DFT results

r²SCAN predicts that an interstitial H atom in alpha-quartz SiO2 (charge state +1) has a net atomic charge from Bader analysis for one O atom 1.0 Å from the center of the defect of -1.56 e, a net atomic charge from Bader analysis for one O atom 1.9 Å from the center of the defect of -1.61 e, a ⟨q_Bader⟩ over 2 Si atoms at 2.3 Å from the defect centre of 3.22 e, a net atomic charge from Bader analysis for one O atom 2.5 Å from the center of the defect of -1.61 e, a net atomic charge from Bader analysis for one O atom 2.6 Å from the center of the defect of -1.61 e and a net atomic charge from Bader analysis for one O atom 2.7 Å from the center of the defect of -1.62 e.